Relaxed structures from a DFT study of (CH3)3CNH2 adsorbed on Rh(111) precovered with 1.9 (EtCp) per nm²

They can include metastable forms and reference structures, such as a clean host or a free molecule. Learned potentials proposed many of the starting structures, and made any amorphous part.

A slab (C25H38NRh100), relaxed in rev-vdW-DF2 with the first 50 atoms held:
164
Lattice="13.4753 0 0 -6.7377 11.67 0 0 0 25" pbc="T T F"
Rh 0 1.556 6
Rh 2.695 1.556 6
Rh 5.39 1.556 6
Rh 8.085 1.556 6
Rh 10.78 1.556 6
Rh -1.347 3.89 6
Rh 1.348 3.89 6
Rh 4.043 3.89 6
Rh 6.738 3.89 6
Rh 9.433 3.89 6
Rh -2.695 6.224 6
Rh 0 6.224 6
Rh 2.695 6.224 6
Rh 5.39 6.224 6
Rh 8.085 6.224 6
Rh -4.043 8.558 6
Rh -1.347 8.558 6
Rh 1.348 8.558 6
Rh 4.043 8.558 6
Rh 6.738 8.558 6
Rh -5.39 10.892 6
Rh -2.695 10.892 6
Rh 0 10.892 6
Rh 2.695 10.892 6
Rh 5.39 10.892 6
Rh 1.348 0.778 8.2
Rh 4.043 0.778 8.2
Rh 6.738 0.778 8.2
Rh 9.433 0.778 8.2
Rh 12.128 0.778 8.2
Rh 0 3.112 8.2
Rh 2.695 3.112 8.2
Rh 5.39 3.112 8.2
Rh 8.085 3.112 8.2
Rh 10.78 3.112 8.2
Rh -1.347 5.446 8.2
Rh 1.348 5.446 8.2
Rh 4.043 5.446 8.2
Rh 6.738 5.446 8.2
Rh 9.433 5.446 8.2
Rh -2.695 7.78 8.2
Rh 0 7.78 8.2
Rh 2.695 7.78 8.2
Rh 5.39 7.78 8.2
Rh 8.085 7.78 8.2
Rh -4.043 10.114 8.2
Rh -1.347 10.114 8.2
Rh 1.348 10.114 8.2
Rh 4.043 10.114 8.2
Rh 6.738 10.114 8.2
Rh -0.005 9.334 10.341
Rh 5.392 9.336 10.339
Rh 2.697 0.003 10.378
Rh 5.38 0.004 10.375
Rh 8.095 0.003 10.373
Rh 10.774 0.008 10.38
Rh -1.343 2.345 10.38
Rh 1.358 2.327 10.362
Rh 4.034 2.342 10.398
Rh 6.73 2.341 10.366
Rh 9.433 2.348 10.358
Rh -2.693 4.668 10.371
Rh -0.01 4.655 10.38
Rh 2.71 4.654 10.37
Rh 5.39 4.667 10.378
Rh 8.088 4.664 10.377
Rh -4.036 7 10.384
Rh -1.363 6.996 10.368
Rh 1.351 6.992 10.358
Rh 4.066 6.987 10.372
Rh 6.735 6.993 10.379
Rh -5.39 9.344 10.372
Rh 2.698 9.347 10.372
Rh -2.7 9.351 10.367
Rh -6.72 11.661 10.373
Rh 5.41 1.54 12.499
Rh 10.779 1.538 12.508
Rh -0.015 1.564 12.503
Rh 8.088 1.558 12.513
Rh 1.351 3.88 12.509
Rh 2.67 6.239 12.504
Rh 0.027 6.25 12.505
Rh 8.084 6.261 12.502
Rh -4.046 8.55 12.506
Rh 1.341 8.549 12.512
Rh -1.328 8.567 12.506
Rh 4.039 8.565 12.499
Rh 6.71 8.574 12.519
Rh 0.003 10.878 12.508
Rh 5.379 10.88 12.506
Rh 2.667 1.551 12.624
Rh 6.74 3.874 12.581
Rh 9.434 3.886 12.598
Rh -1.33 3.887 12.726
Rh 4.028 3.901 12.72
Rh -2.688 6.247 12.7
Rh 5.397 6.255 12.747
Rh -5.42 10.882 12.736
Rh -2.679 10.885 12.694
Rh 2.677 10.893 12.676
C 6.28 4.097 14.62
C 9.907 4.206 14.633
C 3.87 0.073 14.691
C 2.653 0.917 14.653
C 4.89 3.599 14.692
C 11.258 3.61 14.708
C 3.993 4.722 14.75
C 6.183 5.567 14.7
C 10.113 5.673 14.69
C -1.951 5.944 14.726
C -4.728 10.303 14.735
C -3.253 10.357 14.717
C -1.22 4.651 14.767
C 4.802 5.969 14.814
N 2.898 10.758 14.845
C -5.24 11.652 14.758
H 8.049 1.281 14.924
H 3.111 9.755 14.934
H 0.144 10.695 14.861
H -0.155 1.321 15.048
H 5.794 8.62 15.027
H 3.795 11.249 14.967
H 4.831 0.437 15.062
H 4.657 2.613 15.09
H 11.421 2.601 15.096
H 7.014 6.179 15.053
H 9.353 6.358 15.07
H -1.507 6.858 15.127
H 3.453 7.608 15.127
H -5.273 9.444 15.133
H -2.634 9.548 15.109
H 2.621 1.847 15.236
H 0.604 3.604 15.216
H 7.063 3.573 15.177
H 9.091 3.755 15.204
H 2.988 4.681 15.175
H 0.75 5.368 15.2
H 6.197 11.282 15.289
C 0.234 0.376 15.479
C 0.09 4.537 15.51
C 4.318 7.142 15.641
H 0.808 9.313 15.764
C 0.65 10.404 15.803
C 8.487 0.993 15.901
H 9.438 1.537 16.023
C 5.384 8.187 15.96
C 1.968 11.155 15.959
H 6.217 7.748 16.532
H 3.918 6.728 16.59
H 4.969 9.008 16.563
H -0.02 10.634 16.646
H 7.801 1.309 16.702
C 0.456 0.542 16.99
C -0.116 4.568 17.032
H 1.204 1.323 17.201
H -0.611 5.5 17.346
C 2.636 10.771 17.288
H -0.743 3.726 17.363
H 2.784 9.681 17.354
H -5.925 11.272 17.439
H 3.616 11.263 17.395
H -0.48 0.829 17.495
H 0.849 4.502 17.559
H 2.006 11.079 18.136

A slab (C25H38NRh100), relaxed in rev-vdW-DF2 with the first 50 atoms held:
164
Lattice="13.4753 0 0 -6.7377 11.67 0 0 0 25" pbc="T T F"
Rh 0 1.556 6
Rh 2.695 1.556 6
Rh 5.39 1.556 6
Rh 8.085 1.556 6
Rh 10.78 1.556 6
Rh -1.347 3.89 6
Rh 1.348 3.89 6
Rh 4.043 3.89 6
Rh 6.738 3.89 6
Rh 9.433 3.89 6
Rh -2.695 6.224 6
Rh 0 6.224 6
Rh 2.695 6.224 6
Rh 5.39 6.224 6
Rh 8.085 6.224 6
Rh -4.043 8.558 6
Rh -1.347 8.558 6
Rh 1.348 8.558 6
Rh 4.043 8.558 6
Rh 6.738 8.558 6
Rh -5.39 10.892 6
Rh -2.695 10.892 6
Rh 0 10.892 6
Rh 2.695 10.892 6
Rh 5.39 10.892 6
Rh 1.348 0.778 8.2
Rh 4.043 0.778 8.2
Rh 6.738 0.778 8.2
Rh 9.433 0.778 8.2
Rh 12.128 0.778 8.2
Rh 0 3.112 8.2
Rh 2.695 3.112 8.2
Rh 5.39 3.112 8.2
Rh 8.085 3.112 8.2
Rh 10.78 3.112 8.2
Rh -1.347 5.446 8.2
Rh 1.348 5.446 8.2
Rh 4.043 5.446 8.2
Rh 6.738 5.446 8.2
Rh 9.433 5.446 8.2
Rh -2.695 7.78 8.2
Rh 0 7.78 8.2
Rh 2.695 7.78 8.2
Rh 5.39 7.78 8.2
Rh 8.085 7.78 8.2
Rh -4.043 10.114 8.2
Rh -1.347 10.114 8.2
Rh 1.348 10.114 8.2
Rh 4.043 10.114 8.2
Rh 6.738 10.114 8.2
Rh -0.005 9.335 10.341
Rh 5.393 9.336 10.34
Rh 2.697 0.002 10.378
Rh 5.381 0.004 10.376
Rh 8.097 0.003 10.375
Rh 10.776 0.009 10.378
Rh -1.342 2.345 10.38
Rh 1.358 2.327 10.362
Rh 4.035 2.34 10.395
Rh 6.731 2.341 10.366
Rh 9.433 2.347 10.358
Rh -2.693 4.668 10.372
Rh -0.01 4.655 10.379
Rh 2.711 4.653 10.37
Rh 5.39 4.666 10.378
Rh 8.087 4.664 10.379
Rh -4.037 7.001 10.383
Rh -1.363 6.996 10.368
Rh 1.351 6.993 10.358
Rh 4.063 6.989 10.367
Rh 6.733 6.992 10.383
Rh -5.39 9.345 10.373
Rh 2.698 9.347 10.372
Rh -2.7 9.351 10.366
Rh -6.719 11.662 10.373
Rh 5.413 1.54 12.498
Rh 10.781 1.54 12.507
Rh -0.014 1.564 12.503
Rh 8.089 1.559 12.514
Rh 1.352 3.879 12.508
Rh 0.028 6.25 12.504
Rh 2.669 6.24 12.501
Rh 8.082 6.262 12.503
Rh -4.046 8.55 12.506
Rh -1.327 8.568 12.506
Rh 1.342 8.55 12.511
Rh 4.044 8.568 12.5
Rh 6.709 8.574 12.523
Rh 0.005 10.878 12.51
Rh 5.384 10.879 12.507
Rh 2.672 1.55 12.623
Rh 6.745 3.883 12.589
Rh 9.435 3.884 12.599
Rh -1.328 3.888 12.73
Rh 4.032 3.893 12.707
Rh -2.689 6.247 12.699
Rh 5.387 6.254 12.739
Rh -5.418 10.883 12.738
Rh -2.676 10.883 12.695
Rh 2.679 10.892 12.673
C 6.285 4.159 14.628
C 9.912 4.201 14.633
C 3.885 0.058 14.692
C 2.676 0.917 14.652
C 4.922 3.592 14.686
C 11.266 3.614 14.713
C 3.966 4.664 14.738
C 6.112 5.626 14.707
C 10.106 5.668 14.688
C -1.961 5.951 14.726
C -4.732 10.312 14.738
C -3.257 10.347 14.717
C -1.22 4.663 14.77
C 4.708 5.951 14.785
N 2.957 10.803 14.835
C -5.227 11.666 14.76
H 7.838 1.123 14.908
H 3.277 9.829 14.937
H 0.247 10.39 14.928
H 3.801 11.386 14.925
H -0.15 1.334 15.02
H 4.85 0.408 15.065
H 4.737 2.588 15.067
H 11.435 2.608 15.106
H 6.894 6.285 15.093
H 9.337 6.347 15.063
H -1.523 6.869 15.127
H -5.289 9.459 15.135
H -2.646 9.53 15.107
H 2.659 1.848 15.235
H 0.6 3.62 15.235
H 7.085 3.673 15.196
H 9.097 3.744 15.203
H 2.961 4.571 15.155
H 0.754 5.382 15.182
H 3.148 7.364 15.212
H 6.22 11.3 15.322
H 4.796 8.003 15.386
C 0.251 0.407 15.479
C 0.091 4.56 15.511
C 4.164 7.117 15.574
C 8.352 0.922 15.869
H 9.234 1.579 15.93
H 1.088 9.148 15.884
C 0.798 10.213 15.872
C 2.018 11.125 15.964
H 7.669 1.182 16.693
H 0.12 10.401 16.719
C 0.486 0.629 16.981
C -0.108 4.625 17.034
C 4.126 6.797 17.077
H 1.22 1.429 17.157
H -0.594 5.568 17.329
H 3.484 5.926 17.28
C 2.774 10.874 17.277
H 3.673 11.509 17.341
H -0.742 3.796 17.384
H 3.088 9.821 17.355
H -0.45 0.915 17.485
H 5.134 6.566 17.455
H -5.873 11.382 17.458
H 0.858 4.562 17.558
H 3.732 7.646 17.657
H 2.134 11.103 18.142

A slab (C25H38NRh100), relaxed in rev-vdW-DF2 with the first 50 atoms held:
164
Lattice="13.4753 0 0 -6.7377 11.67 0 0 0 25" pbc="T T F"
Rh 0 1.556 6
Rh 2.695 1.556 6
Rh 5.39 1.556 6
Rh 8.085 1.556 6
Rh 10.78 1.556 6
Rh -1.347 3.89 6
Rh 1.348 3.89 6
Rh 4.043 3.89 6
Rh 6.738 3.89 6
Rh 9.433 3.89 6
Rh -2.695 6.224 6
Rh 0 6.224 6
Rh 2.695 6.224 6
Rh 5.39 6.224 6
Rh 8.085 6.224 6
Rh -4.043 8.558 6
Rh -1.347 8.558 6
Rh 1.348 8.558 6
Rh 4.043 8.558 6
Rh 6.738 8.558 6
Rh -5.39 10.892 6
Rh -2.695 10.892 6
Rh 0 10.892 6
Rh 2.695 10.892 6
Rh 5.39 10.892 6
Rh 1.348 0.778 8.2
Rh 4.043 0.778 8.2
Rh 6.738 0.778 8.2
Rh 9.433 0.778 8.2
Rh 12.128 0.778 8.2
Rh 0 3.112 8.2
Rh 2.695 3.112 8.2
Rh 5.39 3.112 8.2
Rh 8.085 3.112 8.2
Rh 10.78 3.112 8.2
Rh -1.347 5.446 8.2
Rh 1.348 5.446 8.2
Rh 4.043 5.446 8.2
Rh 6.738 5.446 8.2
Rh 9.433 5.446 8.2
Rh -2.695 7.78 8.2
Rh 0 7.78 8.2
Rh 2.695 7.78 8.2
Rh 5.39 7.78 8.2
Rh 8.085 7.78 8.2
Rh -4.043 10.114 8.2
Rh -1.347 10.114 8.2
Rh 1.348 10.114 8.2
Rh 4.043 10.114 8.2
Rh 6.738 10.114 8.2
Rh -0.005 9.333 10.337
Rh 5.393 9.336 10.344
Rh 2.694 0.001 10.377
Rh 5.38 0.004 10.372
Rh 8.095 0.003 10.369
Rh 10.772 0.006 10.388
Rh -1.343 2.344 10.383
Rh 1.357 2.327 10.36
Rh 4.037 2.34 10.387
Rh 6.732 2.341 10.363
Rh 9.435 2.347 10.358
Rh -2.693 4.668 10.371
Rh -0.009 4.654 10.378
Rh 2.713 4.653 10.371
Rh 5.392 4.669 10.377
Rh 8.089 4.666 10.377
Rh -4.038 7.002 10.383
Rh -1.364 6.994 10.367
Rh 1.351 6.992 10.356
Rh 4.066 6.989 10.372
Rh 6.733 6.994 10.386
Rh -5.392 9.349 10.38
Rh -2.702 9.35 10.364
Rh 2.699 9.347 10.373
Rh -6.721 11.662 10.379
Rh 5.415 1.538 12.492
Rh 10.778 1.538 12.512
Rh -0.014 1.564 12.506
Rh 8.092 1.558 12.51
Rh 1.354 3.881 12.507
Rh 0.028 6.249 12.502
Rh 2.671 6.238 12.501
Rh 8.082 6.263 12.504
Rh 1.34 8.545 12.507
Rh -4.048 8.553 12.508
Rh -1.331 8.564 12.502
Rh 4.041 8.566 12.505
Rh 6.713 8.578 12.53
Rh 0.002 10.876 12.498
Rh 5.378 10.878 12.519
Rh 2.689 1.556 12.602
Rh 6.751 3.885 12.573
Rh 9.439 3.882 12.6
Rh -1.327 3.891 12.729
Rh 4.037 3.896 12.701
Rh -2.692 6.247 12.698
Rh -2.681 10.874 12.687
Rh 2.667 10.887 12.686
Rh 5.388 6.253 12.764
Rh -5.42 10.9 12.773
C 2.793 0.971 14.63
C 6.325 4.129 14.614
C 9.926 4.186 14.635
C 3.951 0.046 14.671
C 4.974 3.541 14.664
C 11.29 3.62 14.714
C 4 4.597 14.741
C 6.131 5.59 14.719
C 10.097 5.656 14.688
C -1.974 5.96 14.726
C -3.276 10.364 14.723
C 1.582 0.129 14.784
C -1.213 4.685 14.767
C 4.725 5.891 14.825
C -4.752 10.415 14.783
H 0.02 10.436 14.778
H 7.725 1.133 14.873
H -0.043 1.527 14.863
N 2.764 10.747 14.87
H 4.933 0.346 15.042
H 4.812 2.529 15.029
H 3.04 9.76 14.965
H 3.614 11.295 15.048
H 11.47 2.617 15.111
H 6.916 6.247 15.098
H 9.318 6.325 15.06
H -1.55 6.884 15.129
H 3.278 7.453 15.12
H 5.585 8.55 15.134
H -2.708 9.515 15.108
H 5.67 10.888 15.052
H 2.828 1.903 15.21
H 7.135 3.646 15.168
H 0.669 3.721 15.168
H 9.121 3.715 15.208
H 3.005 4.485 15.176
H 0.722 5.487 15.211
H -5.34 9.599 15.207
C 0.403 0.733 15.503
C 0.107 4.613 15.497
C 4.143 7.013 15.656
H 0.768 9.134 15.728
C 0.514 10.208 15.744
C 8.157 0.885 15.864
C 1.755 11.07 15.941
C 6.062 11.43 15.935
H 9.057 1.504 16.01
C 5.145 8.095 16.039
H 11.972 0.298 16.425
H 0.801 1.265 16.391
H 7.424 1.152 16.642
H 3.727 6.554 16.576
H 4.666 8.891 16.626
H -0.207 10.388 16.556
H 6.445 10.683 16.647
H 5.964 7.684 16.651
C -0.085 4.579 17.02
H -0.655 3.688 17.326
C 2.384 10.746 17.307
H -0.637 5.466 17.369
H 2.629 9.676 17.384
H 0.886 4.558 17.538
H 3.303 11.328 17.475
H 1.677 10.99 18.114

A slab (C25H38NRh100), relaxed in rev-vdW-DF2 with the first 50 atoms held:
164
Lattice="13.4753 0 0 -6.7377 11.67 0 0 0 25" pbc="T T F"
Rh 0 1.556 6
Rh 2.695 1.556 6
Rh 5.39 1.556 6
Rh 8.085 1.556 6
Rh 10.78 1.556 6
Rh -1.347 3.89 6
Rh 1.348 3.89 6
Rh 4.043 3.89 6
Rh 6.738 3.89 6
Rh 9.433 3.89 6
Rh -2.695 6.224 6
Rh 0 6.224 6
Rh 2.695 6.224 6
Rh 5.39 6.224 6
Rh 8.085 6.224 6
Rh -4.043 8.558 6
Rh -1.347 8.558 6
Rh 1.348 8.558 6
Rh 4.043 8.558 6
Rh 6.738 8.558 6
Rh -5.39 10.892 6
Rh -2.695 10.892 6
Rh 0 10.892 6
Rh 2.695 10.892 6
Rh 5.39 10.892 6
Rh 1.348 0.778 8.2
Rh 4.043 0.778 8.2
Rh 6.738 0.778 8.2
Rh 9.433 0.778 8.2
Rh 12.128 0.778 8.2
Rh 0 3.112 8.2
Rh 2.695 3.112 8.2
Rh 5.39 3.112 8.2
Rh 8.085 3.112 8.2
Rh 10.78 3.112 8.2
Rh -1.347 5.446 8.2
Rh 1.348 5.446 8.2
Rh 4.043 5.446 8.2
Rh 6.738 5.446 8.2
Rh 9.433 5.446 8.2
Rh -2.695 7.78 8.2
Rh 0 7.78 8.2
Rh 2.695 7.78 8.2
Rh 5.39 7.78 8.2
Rh 8.085 7.78 8.2
Rh -4.043 10.114 8.2
Rh -1.347 10.114 8.2
Rh 1.348 10.114 8.2
Rh 4.043 10.114 8.2
Rh 6.738 10.114 8.2
Rh 9.434 2.335 10.344
Rh 0 9.335 10.344
Rh 5.391 9.336 10.339
Rh 0.018 0.004 10.373
Rh 2.698 0.004 10.377
Rh 5.38 0.004 10.38
Rh 10.778 -0.001 10.375
Rh -1.339 2.344 10.386
Rh 1.356 2.339 10.379
Rh 4.035 2.338 10.38
Rh 6.73 2.342 10.383
Rh -2.681 4.659 10.366
Rh 0.002 4.665 10.376
Rh 2.696 4.658 10.379
Rh 5.388 4.663 10.375
Rh 8.069 4.658 10.372
Rh -4.043 7.003 10.363
Rh -1.327 6.994 10.371
Rh 1.342 6.99 10.384
Rh 4.047 6.985 10.372
Rh 6.723 6.996 10.368
Rh 2.696 9.339 10.373
Rh -5.392 9.359 10.376
Rh -2.694 9.352 10.371
Rh 1.358 11.664 10.376
Rh -0.031 1.533 12.504
Rh 5.419 1.543 12.503
Rh 8.099 1.558 12.516
Rh 10.765 1.556 12.519
Rh 9.433 3.872 12.506
Rh -2.723 6.233 12.504
Rh 8.108 6.246 12.5
Rh 2.695 6.261 12.502
Rh -4.042 8.53 12.503
Rh -1.333 8.562 12.512
Rh 1.34 8.568 12.518
Rh 4.05 8.568 12.504
Rh 6.721 8.567 12.51
Rh 0.006 10.879 12.513
Rh 5.387 10.878 12.506
Rh 2.695 1.554 12.585
Rh 1.342 3.883 12.58
Rh 4.043 3.893 12.593
Rh -1.37 3.885 12.711
Rh 6.757 3.887 12.73
Rh 0.001 6.243 12.732
Rh 5.393 6.25 12.7
Rh -2.684 10.875 12.702
Rh 2.687 10.895 12.678
Rh -5.413 10.873 12.761
C 2.744 1.031 14.624
C 0.855 4.111 14.619
C 4.507 4.193 14.631
C 3.907 0.121 14.677
C 1.55 0.166 14.725
C -0.528 3.587 14.689
C 5.866 3.611 14.71
C -1.444 4.694 14.749
C 0.727 5.58 14.691
C 4.694 5.66 14.686
C 6.101 5.95 14.727
C -3.304 10.435 14.732
C 6.847 4.667 14.77
C -0.663 5.956 14.799
C -4.79 10.454 14.817
N 2.982 10.708 14.827
H -1.018 8.086 14.939
H 3.114 9.688 14.899
H 0.26 10.799 14.937
H 3.922 11.121 14.917
H 4.883 0.44 15.048
H 8.253 1.324 14.966
H 5.934 9.671 14.984
H 0.599 0.545 15.104
H -0.759 2.589 15.068
H 6.043 2.608 15.105
H -2.456 4.62 15.146
H 1.532 6.209 15.08
H 3.922 6.337 15.057
H 6.527 6.866 15.138
H -2.728 9.608 15.148
H 2.773 1.963 15.195
H 1.64 3.617 15.198
H 8.674 3.644 15.247
H 3.698 3.741 15.213
H 8.809 5.403 15.172
H 8.125 8.412 15.167
H -3.261 7.049 15.344
C 8.156 4.581 15.511
C -1.106 7.183 15.579
C 7.987 9.399 15.648
C 8.752 1.022 15.908
H 9.743 1.506 15.928
H 0.854 9.415 15.886
C 6.508 9.643 15.929
C 0.765 10.512 15.88
C 2.135 11.175 15.976
C -2.515 7.105 16.155
H -0.381 7.334 16.402
H 6.352 10.597 16.459
H 6.092 8.841 16.558
H -4.944 9.344 16.613
H 0.132 10.817 16.729
H 8.163 1.397 16.759
H -2.641 6.227 16.807
H -2.737 7.999 16.758
C 7.955 4.668 17.032
H 7.487 5.623 17.316
H 2.957 9.659 17.32
C 2.84 10.754 17.274
H 3.838 11.212 17.347
H 7.304 3.856 17.391
H 8.918 4.593 17.56
H 2.254 11.07 18.15
